Computed values

According to r²SCAN+rVV10, melt-quenched amorphous Si45C25N30 (at.%, 2.381 g/cm3) (remark: a learned potential made the glass) has a hydrostatic pressure of -9.7 GPa.

According to r²SCAN+rVV10, amorphous Si68H20N12 at 2.154 g/cm³ (remark: a learned potential made the glass) has a hydrostatic pressure of 0.3 GPa.

At the r²SCAN+rVV10 level, melt-quenched amorphous Si40B60 (at.%, 2.282 g/cm3) (remark: a learned potential made the glass) shows a hydrostatic pressure of -3.7 GPa.

At the r²SCAN+rVV10 level, amorphous H40N30B20Si10 at 2.261 g/cm³ (remark: a learned potential made the glass) shows a hydrostatic pressure of 9.3 GPa.

At the r²SCAN+rVV10 level, melt-quenched amorphous Si22C78 (at.%, 2.014 g/cm3) (remark: a learned potential made the glass) shows a hydrostatic pressure of -3.6 GPa.

At the r²SCAN+rVV10 level, amorphous B50C50 at 2.099 g/cm³ (remark: a learned potential made the glass) shows a hydrostatic pressure of -1.9 GPa.